RPBE//rev-vdW-DF2 run on reaction SiH3CH3* → CH3* + SiH3* on Si-terminated MnP-type RhSi(011) (axes b < a < c) precovered with 4.4 CH2CHCH2 per nm², 1.58 nm² cell (remark: the barrier may be too high, as the path starts above the reactants' lowest state; the layer rearranges into a higher form than its reference, and a lower one may exist; the reactant is unbound in this method, so this means little) finished: forward barrier E_a,fwd, referenced to the adsorbed reactant = 5.91 eV
r²SCAN+rVV10 run on a shorted capacitor of wurtzite Al0.67Sc0.33N (0001) between Ru(0001) electrodes, 8 cation planes thick, ordered alloy with zigzag chains of the rarer cation, hcp Ru strained to fit the film, abrupt single-domain model, with 2/3 N added for each outermost cation at its top interface, polarized toward the top interface, at the interface that the polarization points toward (remark: not checked against measurements) finished: N_contacts/A for N(film)–Ru(electrode) = 21.7 per nm², d_min(N_film–Ru_electrode) = 1.95 Å, average length of interfacial contacts between N atoms of the film and Ru atoms of the electrode = 2.00 Å, N_contacts/A for Sc(film)–Ru(electrode) = 13.3 per nm², d_min(Sc_film–Ru_electrode) = 2.93 Å, average length of interfacial contacts between Sc atoms of the film and Ru atoms of the electrode = 3.40 Å
DD-PBE0 on HSE06 geometries run on θ-aluminum oxide in C2/m, substitutional Mg impurity at the Al site complexed with a substitutional Hf impurity at the Al site (Mg_Al–Hf_Al), charge +1, spin 1/2, on the Al site with 6 O at a mean 1.93 Å and the Al site with 6 O at a mean 1.93 Å, about C1 symmetry (remark: HSE06, which gave the structure, may spread the hole too far) finished: N↑ − N↓ summed over all Al atoms = -0.01 electrons, N↑ − N↓ summed over all Hf atoms = 0.00 electrons, N↑ − N↓ summed over all Mg atoms = 0.00 electrons, N↑ − N↓ summed over all O atoms = 1.02 electrons
LC-ωPBE-D3(BJ)/SMD//B3LYP-D4 with no outer waters run on aqueous conversion of [Zn(C6H6NO6)(H2O)2]⁻ (distorted octahedral, singlet, ligand bound by 1 amine N and 3 carboxyl O) to [Zn(C6H6NO6)(H2O)]⁻ (trigonal bipyramidal, singlet, ligand bound by 1 amine N and 3 carboxyl O), balanced by liquid water; ligand, in any protonation state: nitrilotriacetate (remark: not checked against measurements) finished: change in standard Gibbs free energy at 25 °C = -18.0 kJ mol⁻¹
r²SCAN ΔSCF on r²SCAN+rVV10 geometries run on adsorbate-free Ta(110), surface Ta atom (bonded to 10 Ta, and to O of the adsorbate; 0.1 Å above the adsorbate-free surface's top heavy atom) beside reacted AlMe2(OiPr) (split into C5H12AlO (on Ta) and H (on Ta)), coverage 0.81 per nm² (remark: its lab check passed, but had no case like this; other products may be lower) finished: E_B(Ta 4f7/2) (E_F = 0, calibrated to one experimental line) = 22.12 eV, Ta 4f7/2 binding energy shift relative to the substrate peak = 0.55 eV, Ta 4f7/2 initial-state shift vs. the substrate line = 0.65 eV, final-state (screening) contribution to the Ta 4f7/2 binding energy shift from the substrate line = -0.10 eV
transition-state theory with Eckart tunneling on PBE0-D3(BJ)//ωB97X-D3(BJ) run on the gas-phase protolysis MoH(CH3O)Cp2 + CH3OH → Mo(CH3O)2Cp2 + H2 (remark: the same calculation in ωB97M-V missed its lab check on rates) finished: base-10 logarithm of the limiting high-pressure rate constant k_∞ in cm³ molecule⁻¹ s⁻¹ at 100 °C = -40.4, base-10 logarithm of the limiting high-pressure rate constant k_∞ in cm³ molecule⁻¹ s⁻¹ at 200 °C = -34.8, base-10 logarithm of the limiting high-pressure rate constant k_∞ in cm³ molecule⁻¹ s⁻¹ at 300 °C = -31.1, base-10 logarithm of the limiting high-pressure rate constant k_∞ in cm³ molecule⁻¹ s⁻¹ at 400 °C = -28.5
r²SCAN run on V_Ga near the Al2SiO5/(0001)-oriented GaN interface, 3.5 Å into the GaN from interface 1, the Ga face, (0001), of GaN against Al2SiO5, at a site bonded to 4 N (remark: one site in one model; a metastable level in HSE06; includes a wider rearrangement of the stack; the same calculation in HSE06 missed its lab check) finished: E_t − E_v (+1/0), GaN = 1.28 eV
HSE06 ΔSCF on r²SCAN+rVV10 geometries run on amorphous Si3N4 slab with 4.3 F/nm² and 4.3 NH/nm² on its surface, F atom (in F5W; bonded to W; one of 5 alike) of reacted WF6 (split into F5W (on N) and F (on Si)), coverage 0.86 per nm² (remark: its lab check passed, but had no case like this; one small patch, and a learned potential made the glass; the surface is metastable, as it has a lower form; other products may be lower; less sure, as electrons probably drifted into a level that the hole pulls down) finished: F 1s binding energy (referenced to the vacuum level of the adsorbate-free surface, calibrated to one measured line) = 690.75 eV